Simulation summary

| crystal | case | method | remark | highest temperature of the ALD window, scanned from 50 to 400 °C [°C] |
|---|---|---|---|---|
| thermal ALD of Ru on Ru(0001) from Ru(C2H5)Cp(CO)2, then O2 | doses: 10 Pa for 2 s then 100 Pa for 10 s, with 5 s purges | a mean-field microkinetic model on r2SCAN+rVV10//rev-vdW-DF2 (worse than guessing on published processes) | this model missed its lab check; the model has no sink for the precursor's carbon, so any that stays limits growth; no sign that the precursor is stable | 400 |
| thermal ALD of Rh on Rh(111) from RhCp(CO)2, then O2, then CH3OH | doses: 10 Pa for 2 s then 100 Pa for 10 s then 100 Pa for 10 s, with 5 s purges | a mean-field microkinetic model on RPBE//rev-vdW-DF2 (worse than guessing on published processes) | this model missed its lab check; depends on steps whose barriers are unknown; the model has no sink for the precursor's carbon, so any that stays limits growth; no sign that the precursor is stable; near this end, the outcome rests on a by-product's vapour pressure, which is very unsure | 400 |
| thermal ALD of Ir on Ir(111) from Ir(CH2CHCH2)3, then H2O2 | doses: 10 Pa for 2 s then 100 Pa for 10 s, with 5 s purges | a mean-field microkinetic model on r2SCAN+rVV10//rev-vdW-DF2 (worse than guessing on published processes) | this model missed its lab check; the precursor already loosens a ligand as it lands; the model has no sink for the precursor's carbon, so any that stays limits growth; no sign that the precursor is stable | 300 |
| thermal ALD Mo on Mo(110), pulse sequence Mo(CH2CHCHCH2)3 → O2 → CH3OH | doses: 10 Pa for 2 s then 100 Pa for 10 s then 100 Pa for 10 s, with 5 s purges | a mean-field microkinetic model on RPBE//rev-vdW-DF2 (worse than guessing on published processes) | this model missed its lab check; the precursor already loosens a ligand as it lands; the model has no sink for the precursor's carbon, so any that stays limits growth; no sign that the precursor is stable; saturation is unsure, as dense layers rebuild the surface | 400 |